First-principles data

Oxygen vacancies in monoclinic Ga2O3 (fourfold O site, neutral, 1e20 defects/cm³, axes b < c < a) was studied in HSE06 (partly with r²SCAN force constants) + T-matrix and Boltzmann transport (remark: the same calculation in r2SCAN missed its lab check; a lower structure may have been missed; this charge state may not be the stable one), where its a-axis phonon thermal conductivity at 300 K equals 10.3 W m⁻¹ K⁻¹, its phonon thermal conductivity in the b direction at 300 K equals 16.6 W m⁻¹ K⁻¹ and its phonon thermal conductivity normal to the (001) plane at 300 K equals 14.1 W m⁻¹ K⁻¹.
Within r²SCAN + T-matrix and Boltzmann transport, a vanadium substitutional on gallium in ZnInGaO4 (zinc indium gallium oxide) (R3m) (ordered structure, charge state +2, phonon-carrier scattering neglected, defect concentration 1×10²⁰ cm⁻³, directionally averaged) (remark: this method missed its lab check on dopants that give free carriers; the defect's scattering is probably a little low; the real, disordered material conducts heat much less well) is found to have a phonon thermal conductivity at 300 K with defect-induced force-constant changes but no mass difference of 22.5 W m⁻¹ K⁻¹.
Sn on Si's site in beta-Si3N4 (P63/m) (charge -2, Sn relaxed off the site, like an interstitial beside a vacancy, no free-carrier scattering, averaged over directions) was studied in r²SCAN + T-matrix and Boltzmann transport (remark: this method missed its lab check on dopants that give free carriers; the defect's scattering is probably a little low; rough, as it's largely extrapolated to long waves; this method makes the pure crystal's conductivity far too high), where its lattice part of the thermal conductivity at 300 K with 1 × 10²¹ defects per cm³ equals 20.8 W m⁻¹ K⁻¹.
Rh_Si in diamond cubic Si (charge state +1, free-carrier scattering neglected) was studied in r²SCAN + T-matrix and Boltzmann transport (remark: this method missed its lab check on dopants that give free carriers), where its lattice heat conductivity for 1 × 10¹⁷ defects per cubic centimetre at 300 K equals 164 W m⁻¹ K⁻¹, its κph (T = 300 K, n_def = 1 × 10¹⁸ cm⁻³) equals 159 W m⁻¹ K⁻¹, its lattice thermal conductivity (LTC) with 1 × 10^19 defects/cm^3 at T = 300 K equals 135 W m⁻¹ K⁻¹, its lattice thermal conductivity κL (300 K, 1e20 defects/cm³) equals 76.2 W m⁻¹ K⁻¹ and its lattice part of the thermal conductivity at 300 K with 1 × 10²¹ defects per cm³ equals 26.4 W m⁻¹ K⁻¹.